Calculated properties

At the r²SCAN+rVV10 with HSE06 band edges level, hexagonal MoTe2(0001) with a BaBiO3(001) overlayer shows a hole barrier from the film into the substrate of 0.703 eV and an electron barrier from the substrate into the film of 0.0828 eV.